Computed values

Sn occupying Mo sites at a symmetric tilt boundary in C11b MoSi$_2$ (boundary plane (112), tilt axis [1$\bar{1}$0]), 1.22 solutes per nm² of boundary
functional: r2SCAN
minimum Sn-Si distance: 2.69 Å
extra boundary-normal displacement of the grains compared with the clean boundary (positive = expansion): 0.13 Å